Q: What does DFT-r2SCAN give for rhombohedral SrAlGeO3(BO3) (space group R-3, rhombohedral) (remark: with a line 75% as strong at 680 cm⁻¹)?
A: The position of the strongest Raman peak above 50 cm⁻¹ is 436 cm^-1.

Q: What does DFT-HSE06 give for PdSiS (space group P213)?
A: The calculated lowest direct bandgap is 1.46 eV.

Q: What does DFT-r2SCAN give for the (104) facet of tetragonal TiNb2Cu (space group P4/nmm, tetragonal)?
A: The surface energy is 2.05 J/m².

Q: What does strained cells' levels (r2SCAN, without spin-orbit coupling) give for triclinic ordered PbAs0.25P0.75 (space group P-1, triclinic)?
A: The hole deformation potential is 1.3 eV.

Task: estimate the DFT-r2SCAN result for the (110) facet of orthorhombic Ca3YO4 (space group Cmmm, orthorhombic).
Answer: surface energy 0.93 J/m²

Q: What does DFT-r2SCAN give for spinel MgRh2O4 (space group Fd-3m, cubic) (temperature: 300)?
A: The κL,c(300 K) from DFT (r2SCAN) + phonon BTE is 55.97 W/m·K.

Q: What does DFT-r2SCAN give for triclinic Ca4Cu3NiV4O16(OH)4 (space group P-1, triclinic)?
A: The G-modulus is 27 GPa and the Young's modulus of elasticity is 74 GPa.

Q: What does DFT-r2SCAN give for the (101) surface of Ba2WO5 (space group Pca21)?
A: The surface energy is 0.48 J/m².

Task: estimate the DFT-HSE06 result for tetragonal ordered Cd0.5Zn0.5O (space group I-42d, tetragonal).
Answer: average volume per atom 13.9 Å3/atom

Q: What does Boltzmann equation in r2SCAN+rVV10 give for orthorhombic Ba2ZnBi2 (space group Ibam, orthorhombic)?
A: The wave-like tunneling fraction of the lattice thermal conductivity at room temperature from r2SCAN with van der Waals corrections is 6.00 %, the ratio of maximum to minimum directional lattice thermal conductivity at room temperature from the Boltzmann transport equation with the r2SCAN functional is 1.44, the smallest principal value of the lattice thermal conductivity tensor at room temperature from the Boltzmann transport equation with r²SCAN is 1.08 W/m·K, the mean relative phonon linewidth at room temperature (dispersion-corrected r2SCAN) is 1.9 % and the average lattice thermal conductivity at room temperature from the Boltzmann transport equation with r2SCAN is 1.34 W/m·K.

Task: estimate the DFT-HSE06 result for AgMg2AlSe4 (space group I-42m).
Answer: calculated energy gap 2.91 eV

Q: What does r2SCAN+U, at 0 K, by one route give for orthorhombic LiFeO2 (space group Pna21, orthorhombic)?
A: The spontaneous polarisation is 87.5 μC cm⁻².